Computed values

- hexagonal MoVS₄ in P6̄m2, arsenic substitutional on sulfur (next to 3 Mo), 1 in 16: vdW-DF density of states within about 0.4 eV of the Fermi energy 0.416 states/eV per atom, spin polarisation near the Fermi level -23.85 %, net spin magnetic moment per cell 3.208 μB, largest on-site spin moment 0.881 μB